SrPdBi (Pnma) by DFT (r2SCAN) => density 8.43 g/cm³, energy above competing phases -22 meV/atom, cohesive energy 3.55 eV/atom, states at Fermi level 0.57 per eV per atom
Na2ZnSnS4 (No. 82) by r2SCAN+rVV10 => density 3.11 g/cm³, energy above competing phases 48 meV/atom, cohesive energy 3.45 eV/atom
CaInAl (No. 186) by DFT (r2SCAN) => density 4.09 g/cm³, energy above competing phases 21 meV/atom, cohesive energy 3.15 eV/atom, states at Fermi level 0.12 per eV per atom
defect chalcopyrite cadmium aluminum selenide by DFT (r2SCAN) => density 4.39 g/cm³, energy above competing phases -24 meV/atom, cohesive energy 3.60 eV/atom [experiment: density = 4.5 g/cm³ (tetragonal, chalcopyrite type)]
TiNF (titanium nitride fluoride) (No. 109) by r2SCAN+rVV10 => density 3.65 g/cm³, energy above competing phases 186 meV/atom, cohesive energy 5.92 eV/atom
K3Mg2Cl7 (No. 139) by r2SCAN+rVV10 => density 2.25 g/cm³, energy above competing phases 16 meV/atom, cohesive energy 3.58 eV/atom
B2 thorium monotelluride by r2SCAN+rVV10 => density 10.50 g/cm³, energy above competing phases -93 meV/atom, cohesive energy 5.71 eV/atom, states at Fermi level 0.42 per eV per atom [experiment: density = 10.65 g/cm³ (CsCl type, X-ray density)]
Pt5Al3 (No. 55) by DFT (r2SCAN) => density 15.09 g/cm³, energy above competing phases -3 meV/atom, cohesive energy 5.86 eV/atom, states at Fermi level 0.29 per eV per atom [experiment: density = 15.342 g/cm³ (X-ray)]